First-principles data

1. ordered Sn0.25Si0.25Ge0.5 (Cm, No. 8): GFN1-xTB (tight binding) average volume per atom 25 Å³ per atom
2. Sr2ScNbO6 (P4/mmm, No. 123): r2SCAN meta-GGA average volume per atom 13 Å³ per atom
3. K2ReI6 (Fm-3m, No. 225): PBE0@PBE maximum spin magnetic moment on a single atom 2.175 μB
4. Pb3HfZr2O9 (P3m1, No. 156): r2SCAN+rVV10 effective mass of electrons 0.36 m0
5. Y2ScInN4 (P2/m): DFT (PBE) effective mass of electrons 0.28 m0
6. Li2ScTaCo4 (R-3m): MACE-MPA-0 (machine-learned potential) (remark: without LO-TO splitting) ω_max(Γ) 471 1/cm
7. CaCuP (P6_3/mmc, No. 194), -1% biaxial strain parallel to (0001): r2SCAN meta-GGA average DOS within approximately ±0.2 eV of the Fermi level 0.128 states/eV per atom, ΔE vs. the undeformed cell 2.798 meV per atom, mean in-plane stress σ_∥ (positive = tensile) -2.233 GPa
8. Cd3SSe2 (I-4m2, No. 119): r2SCAN meta-GGA lowest ω_opt(Γ) (< 0 if imaginary) 39.88 1/cm